Simulation summary

Crystal  Symmetry  Method  Result
Hg3SnTe2F6  C2/m  r2SCAN+rVV10  electrons per atom (filled shells, Te 5s) 1.9; band centre from the valence band top (filled shells, Te 5s) -10.16 eV; electrons per atom (filled shells, Te 5p) 4.4; band centre from the valence band top (filled shells, Te 5p) -1.40 eV; electrons per atom (filled shells, F 2p) 5.7; band centre from the valence band top (filled shells, F 2p) -2.99 eV
Sm2O2Te  I4/mmm  r2SCAN  electrons per atom (filled shells, Sm 5d) 1.4; band centre from the valence band top (filled shells, Sm 5d) -3.79 eV; electrons per atom (filled shells, O 2p) 4.8; band centre from the valence band top (filled shells, O 2p) -3.74 eV; electrons per atom (filled shells, Te 5s) 1.7; band centre from the valence band top (filled shells, Te 5s) -10.32 eV
Au4InBi2Sb  I4/mmm  r2SCAN+rVV10  electrons per atom (filled shells, Sb 5p) 3.4; band centre from the Fermi level (filled shells, Sb 5p) -3.26 eV
Sr2Rh3ZnSb4  P-4m2  r2SCAN  electrons per atom (filled shells, Sb 5p) 3.8; band centre from the Fermi level (filled shells, Sb 5p) -3.51 eV
AuZn11In  C2/m  r2SCAN  electrons per atom (filled shells, In 5p) 2.9; band centre from the Fermi level (filled shells, In 5p) -3.53 eV
La8Co2Ir  C2/m  r2SCAN  electrons per atom (filled shells, Ir 5d) 7.9; band centre from the Fermi level (filled shells, Ir 5d) -3.01 eV
Ba8SrAu6  R-3  r2SCAN+rVV10  electrons per atom (filled shells, Ba 5p) 6.0; band centre from the Fermi level (filled shells, Ba 5p) -14.49 eV; electrons per atom (filled shells, Au 5d) 9.8; band centre from the Fermi level (filled shells, Au 5d) -4.88 eV
NaMgPSO3·9H2O  P21  r2SCAN+rVV10  electrons per atom (filled shells, S 3p) 4.8; band centre from the valence band top (filled shells, S 3p) -0.88 eV
C6H18MnN4Se3Sn  P-1  r2SCAN+rVV10  electrons per atom (filled shells, Sn 5s) 1.3; band centre from the valence band top (filled shells, Sn 5s) -8.31 eV; electrons per atom (filled shells, Sn 5p) 1.6; band centre from the valence band top (filled shells, Sn 5p) -3.38 eV; electrons per atom (filled shells, C 2p) 2.8; band centre from the valence band top (filled shells, C 2p) -6.63 eV
Hf2Ni2Ir2ZnAl  P-4m2  r2SCAN  electrons per atom (filled shells, Zn 3d) 9.9; band centre from the Fermi level (filled shells, Zn 3d) -7.35 eV; electrons per atom (filled shells, Al 3p) 2.4; band centre from the Fermi level (filled shells, Al 3p) -4.03 eV
Mg3InGa4  Pmma  r2SCAN  electrons per atom (filled shells, Ga 4p) 2.5; band centre from the Fermi level (filled shells, Ga 4p) -3.29 eV
K3NaFeCl6  C2/m  r2SCAN+U+rVV10  electrons per atom (filled shells, K 3p) 6.0; band centre from the valence band top (filled shells, K 3p) -12.65 eV; electrons per atom (filled shells, Fe 3d) 6.2; band centre from the valence band top (filled shells, Fe 3d) -3.42 eV; electrons per atom (filled shells, Cl 3p) 5.7; band centre from the valence band top (filled shells, Cl 3p) -2.25 eV